Computed values

* Al(CH₃CH(CH₂)CH₃)2* + NiCl₂* → Al(CH₃CH(CH₂)CH₃)2Cl* + NiCl* on the Al/Ni-terminated NiAl(110) surface: r²SCAN+rVV10//rev-vdW-DF2 (remark: this method puts whole depositions too far uphill) ΔE_rxn (species adsorbed separately) 0.04 eV
* wurtzite Al₀.₈₃Sc₀.₁₇N doped with 8.33% In on the cation sites, stress-free, one quasi-random Al36Sc8In4N48 cell, single domain: r2SCAN meta-GGA (remark: not checked against measurements) stiffness coefficient C11 332 GPa, stiffness coefficient C12 140 GPa, stiffness coefficient C13 120 GPa, stiffness coefficient C33 284 GPa, stiffness coefficient C44 101 GPa
* wurtzite GaN with Y on 16.7% of the cation sites, stress-free, one quasi-random Ga40Y8N48 cell: r²SCAN+rVV10 (remark: not checked against measurements) unit-cell dimension a 3.284 angstrom, c-axis lattice parameter 5.246 angstrom
* amorphous InGaZnO₄ with an amorphous Al₂O₃ overlayer, In atom (bonded to 6 O at 2.06 to 2.33 Å; 3.5 Å from the defect's centre; 4.3 Å into the amorphous InGaZnO4 from the interface) at a Ga vacancy with added 2 H (charge +1; 2.0 Å into the amorphous InGaZnO4 from the interface) in a stack: r²SCAN ΔSCF on HSE06 geometries (remark: atoms' shifts narrowly missed their lab check; one small model of the interface; includes a wider rearrangement of the stack; a lower structure may be missing) EB − ⟨EB⟩ for In 3d (average taken inside the amorphous InGaZnO₄ without the defect) -0.05 eV
* otherwise H-saturated Ge(001)(2×1), reaction Ge2H6(g) → GeH3* + GeH3* (dissociative adsorption; GeH3 goes to the Sn atom and GeH3 to the Ge atom) at the two atoms of one dimer (bare Ge and bare Sn), 2.56 nm² cell: r²SCAN+rVV10 (remark: not checked against measurements) precursor-state adsorption energy before reaction (negative = bound) -0.57 eV, ΔE_rxn from the separated reactants to the product, at the most favourable site found -1.86 eV
* carbon (Fd3̄m), substitutional N atom adjacent to a vacancy, charge -1, spin 1, about C3v symmetry, nucleus: C with 4 C at 1.50 to 1.56 Å, 1.5 Å from the atom with the most spin, mean of 6 alike: HSE06 hybrid DFT isotropic ¹³C hyperfine coupling constant -7.05 MHz, b(¹³C) (where A∥ = a + 2b) 1.03 MHz, spin-up minus spin-down electron count in the atom's Voronoi cell 0.003 electrons, Ns↑ − Ns↓ in the atom's PAW sphere -0.002 electrons, spin-up minus spin-down p occupation in the atom's PAW sphere -0.008 electrons
* corundum (aluminum oxide), Cl incorporated on the O sublattice adjacent to N incorporated on the O sublattice, charge 0: r2SCAN meta-GGA (remark: such values missed their lab check, which had only other elements) Al 2p core-electron binding energy shift ΔCEBE referenced to defect-free bulk (initial-state model, mean of 2 atoms at a distance of 1.6 Å from the defect centre) -0.32 eV, initial-state shift in Al 2p core-electron binding energy (ΔCEBE) from its perfect-crystal value, for a single atom 2.3 Å from the defect center -0.56 eV, initial-state shift in Al 2p core-electron binding energy (ΔCEBE) from its perfect-crystal value, for a single atom 2.5 Å from the defect center 0.18 eV, initial-state shift in Al 2p core-electron binding energy (ΔCEBE) from its perfect-crystal value, for a single atom 3.0 Å from the defect center -0.63 eV, initial-state shift in Al 2p core-electron binding energy (ΔCEBE) from its perfect-crystal value, for a single atom 3.2 Å from the defect center 0.16 eV
* amorphous In-Ga-Zn oxide (In:Ga:Zn = 5:1:3), O atom (neighbours Ga at 1.84 Å (which has 4 O), Zn at 1.94 Å (4 O), In at 2.08 Å (5 O); 3.46 Å from the defect) at an O vacancy (charge +2; the missing O was bonded to 3 In and 1 Zn; nearest metals Zn at 2.1 Å, In at 2.5 Å, In at 2.8 Å, In at 2.9 Å and Zn at 3.2 Å): LAK on r²SCAN geometries (remark: such values missed their lab check; a learned potential made the glass; includes a lasting rearrangement of the glass) ¹⁷O quadrupolar coupling constant C_Q 3.03 MHz, asymmetry ηQ of the quadrupole coupling tensor 0.16
* isolated system of one neutral niobium atom and one neutral tellurium atom, lowest electronic state found, relative to the separate atoms: scalar-relativistic PBE0 (remark: not checked against measurements) interatomic potential at 2.4 Å -3.678 eV
* monoclinic ZrO2 (P21/c), vacancy of O, charge -1, spin 1/2, on the O site with 4 Zr at a mean 2.21 Å, about C1 symmetry, nucleus: O with 3 Zr at 2.05 to 2.14 Å, 5.2 Å from the atom with the most spin: DD-PBE0 on HSE06 geometries ¹⁷O A_iso -5.95 MHz, b(¹⁷O) in A∥ = a + 2b -0.60 MHz, ¹⁷O quadrupole coupling constant -0.75 MHz, spin-up minus spin-down electron count in the atom's Voronoi cell 0.005 electrons
* the gas-phase ion-pair formation e⁻ + CHF2CF2CHF2 → CHF2CFCHF2⁺ + F⁻ + e⁻, parent molecule: 1,1,2,2,3,3-hexafluoropropane: ωB97M-V//ωB97X-D3(BJ) (remark: not checked against measurements) thermodynamic energy threshold E_thr at 0 K 10.99 eV
* parallel two-layer stack with GaSe (AbbA) below and HfSe₂ (BcA) above, sites lettered from the bottom, anions in capitals, strained to a common lattice: DFT-LDA (remark: not checked against measurements) calculated VBM–CBM gap 0.3 eV
* amorphous In-Ga oxide (In:Ga = 3:1), O atom (bonded to 4 In at 2.03 to 2.19 Å), defect-free, quenched sample 2: LAK on r²SCAN geometries (remark: such values missed their lab check; a learned potential made the glass) ¹⁷O quadrupolar coupling constant C_Q 1.81 MHz
* h-boron nitride (P6₃/mmc), B vacancy defect, at the measured lattice, charge -1, spin 1, about D3h symmetry: PBEsol on HSE06 geometries sum of B atomic spin populations 0.07 electrons, sum of N atomic spin populations 1.93 electrons
* α-cristobalite SiO₂(101) terminated by 4.9 non-geminal single silanol groups per nm², reaction Hf-O-H* + InMe3 → Hf-O-InMe2* + CH4 (next cycle's ligand exchange; following O-H* + HfCl4 → O-HfCl3* + HCl and then O-HfCl3* + H2O → O-HfCl2(OH)* + HCl and then O-HfCl2(OH)* + H2O → O-HfCl(OH)2* + HCl and then O-HfCl(OH)2* + H2O → O-Hf(OH)3* + HCl; the grafted Hf is bonded to one O and one OH of the surface), 1.63 nm² cell: transition-state theory on RPBE//r²SCAN+rVV10 (remark: r2SCAN+rVV10 missed its lab check on barriers) log10 r (r in s⁻¹ per free site), from the gas phase at 1 Torr and 100 °C -10.9, log10 r (r in s⁻¹ per free site), from the gas phase at 1 Torr and 200 °C -8.8, log10 r (r in s⁻¹ per free site), from the gas phase at 1 Torr and 300 °C -7.3, log10 r (r in s⁻¹ per free site), from the gas phase at 1 Torr and 400 °C -6.3
* reaction RhCl3* + Si* → RhCl2* + SiCl* on Si-terminated MnP-type RhSi(011) (axes b < a < c): r²SCAN+rVV10//rev-vdW-DF2 (remark: this method puts whole depositions too far uphill) ΔE_rxn (species adsorbed separately) -0.53 eV
* wurtzite gallium nitride (P6₃mc), Ni incorporated on the Ga sublattice, net spin 3 μB at charge 0 and 2 μB at charge -1: HISS (remark: this method missed its lab check) (0/-) acceptor level above the valence band 1.67 eV, (0/-) acceptor level below the conduction band 2.39 eV
* amorphous Ga2O3, O atom (bonded to 3 Ga at 1.87 to 2.00 Å), defect-free, quenched sample 1: r2SCAN meta-GGA (remark: such values missed their lab check; a learned potential made the glass) ¹⁷O quadrupolar coupling constant C_Q 4.48 MHz, asymmetry ηQ of the quadrupole coupling tensor 0.73
* scission of SiClF₂* into SiClF* and F* on the (011) face of IrSi terminated by Si (axes b < a < c): r²SCAN+rVV10//rev-vdW-DF2 (remark: the same calculation in rev-vdW-DF2 missed its lab check) forward barrier Ea,fwd, referenced to the adsorbed reactant 0.28 eV
* the gas-phase dissociation Ru(MeCp)2 → Ru(MeCp) + MeCp: r²SCAN-D4//ωB97X-D3(BJ) (remark: not checked against measurements) bond cleavage energy at 0 K 5.79 eV
* CH2CHOH adsorbed on Mo(110): optB88-vdW//rev-vdW-DF2 (remark: the same calculation in rev-vdW-DF2 missed its lab check) adsorption energy E_ads (negative = bound) -1.76 eV, E_f [CH₄(g)/H₂O(g)/H₂(g) reference] 1.15 eV
* interstitial H in non-crystalline In-Ga oxide of metal ratio In:Ga = 1:1, 180-atom sample no. 3, Fermi level at the conduction band minimum, against ½H2: HSE06 (relaxed in HSE06) (remark: a learned potential made the glass; the activation energy is too high, to judge by measurements) formation plus migration energy for long-range diffusion, from the lowest-energy site, charge state +1 0.44 eV
* the gas-phase dissociation CHF2O⁺ (rearranged) → CHF2⁺ + O, parent molecule: difluoromethoxy radical: ωB97M-V//ωB97X-D3(BJ) (remark: not checked against measurements) reaction energy for dissociation at 0 K 5.62 eV
* gaseous Mo(NtBu)Me, name: (tert-butylimido)(methyl)molybdenum: ωB97M-V//ωB97X-D3(BJ) energy of the optimised cation relative to the vertically ionised molecule -0.86 eV, anion energy change on optimisation from the neutral molecule's geometry -0.05 eV
* gaseous SnCl3(NiPr2), name: trichloro(diisopropylamido)tin: ωB97M-V//ωB97X-D3(BJ) proportion of N 2p character in the vertically ionised molecular orbital 71 %, proportion of C 2p character in the vertically ionised molecular orbital 15 %, root-mean-square radius of the orbital emptied on vertical ionisation 1.7 angstrom
* F_O in low-density a-InGaZnO₄ (4.75 g/cm³), at an O site originally bonded to Ga at 1.88 Å, Zn at 2.01 Å, In at 2.26 Å, In at 2.45 Å: HISS (remark: a learned potential made the glass; not checked against measurements; one site in one model) (+/-) transition level below the conduction band 0.15 eV
* amorphous Si3N4 with 4.3 NH2 and 4.3 NH per nm², reaction N-H* + GeCl4 → N-GeCl3* + HCl, 1.16 nm² cell: ωB97M-V//r²SCAN+rVV10 (remark: not checked against measurements; its edge-sharing tetrahedra may be unusually reactive; one patch of a glass that a learned potential made; the adsorbed by-product has given its proton to another atom; the slab has a lower form) adsorbed-product state energy with respect to the isolated reactants -0.48 eV, desorption energy E_des of the gas-phase product 0.29 eV
* clean Ge(001)-(2×1) under −3.0% biaxial strain, reaction Ge2H6(g) → GeH3* + GeH3* (dissociative adsorption; the two halves go to facing atoms of two dimer rows) at whichever two nearby dimer atoms give the lowest path (bare Ge and bare Ge), 2.41 nm² cell: r²SCAN+rVV10 (remark: not checked against measurements) precursor-state adsorption energy before reaction (negative = bound) -0.61 eV, overall reaction energy, from the separated reactants to the product -1.48 eV
* AlMe3 adsorbed on bare tetragonal SrTiO3(001), SrO-ended, coverage 0.83 per nm², intact: r²SCAN+rVV10 (remark: not checked against measurements; the real surface's reconstruction is left out) energy of adsorption from one-half of an isolated hexamethyldialuminum molecule -2.64 eV
* freestanding (011)-oriented Hf₀.₅Zr₀.₅O₂ thin film 8 cation layers thick, cut from the ferroelectric orthorhombic Pca2_1 phase, polar axis c, Hf and Zr in alternate planes, 1×2 cell, with 1 × (OH⁻ added on the positive face and H⁺ added on the negative face) per 75 Å² cell: one-shot HSE06 on r²SCAN+rVV10 orbitals and geometries (remark: not checked against measurements) bulk energy of the parent phase with respect to monoclinic P21/c bulk 66.1 meV per cation
* amorphous In-Ga-Zn-O (In:Ga:Zn = 2:1:1), O atom (bonded to 1 In, 1 Ga and 1 Zn at 1.78 to 2.06 Å), defect-free, quenched sample 5: HSE06 on r²SCAN geometries (remark: such values missed their lab check; a learned potential made the glass) ¹⁷O quadrupolar coupling constant C_Q 5.77 MHz
* CH₃C(CH₂)(CH₃)NH₂ adsorbed on the Ir (111) facet: RPBE//rev-vdW-DF2 (remark: the same calculation in rev-vdW-DF2 missed its lab check) E_f [CH₄(g)/NH₃(g)/H₂(g) reference] 3.33 eV